Task: estimate the RPBE//rev-vdW-DF2 result for the reaction Ir(cod)(Cp)* + O* → Ir(Cp)* + cyclo[CH(O)CH2CH2CHCHCH2CH2CH]* on Ir(100) (cod: 1,5-cyclooctadiene) (remark: the path may rise further; only an estimate, as no saddle converged).
Answer: activation barrier from the separately adsorbed reactants 2.40 eV

Task: estimate the RPBE//rev-vdW-DF2 result for the reaction Mo(CH2CHCH2)Cp(CO)2* + O* → Mo(CH2CHCH2)(CO)2* + cyclo[CH(O)CHCHCHCH]* on Mo(321) (remark: an adsorbate's ring lies on the surface, and has nearly left its metal; the barrier may be far too high, as the path may not begin at the reactant's lowest pose; only an estimate, as no saddle converged).
Answer: activation barrier from the separately adsorbed reactants 2.55 eV

Q: What does RPBE//rev-vdW-DF2 give for the reaction Ru(acac)2(CO)2* + O* → Ru(CH3C(O)CHC(CH2)O)(acac)(CO)2* + OH* on Ru(10-15) (acac: acetylacetonate) (remark: a lower path, on which other bonds change too, may exist; the barrier may be far too high, as the path may not begin at the reactant's lowest pose)?
A: The activation barrier from the separately adsorbed reactants is 2.28 eV.

Q: What does rev-vdW-DF2 give for the reaction Rh(acac)(cod)* + O* → Rh(CH3C(O)CHC(CH2)O)(cod)* + OH* on Rh(111) precovered with 5.1 O per nm² (1.57 nm² cell, acac: acetylacetonate, cod: 1,5-cyclooctadiene) (remark: this method missed its lab check on clean surfaces' barriers)?
A: The activation barrier from the separately adsorbed reactants is 0.75 eV.

Q: What does rev-vdW-DF2 give for the reaction ZrHI3* + H* → ZrI3* + H2* on Al-terminated D023-ZrAl3(110) (remark: this method missed its lab check; the saddle is only one stage's, and another may be higher; a lower path, on which other bonds change too, may exist; DFT didn't follow the whole path)?
A: The activation barrier from the separately adsorbed reactants is 1.13 eV.

Task: estimate the RPBE//rev-vdW-DF2 result for the reaction HfCpCl3* + H* → HfCpCl2* + HCl* on Hf/N-terminated HfN(100) (remark: freeing the products takes more than this barrier; only an estimate, as no saddle converged; a reactant or product has no intact minimum).
Answer: activation barrier from the separately adsorbed reactants 2.83 eV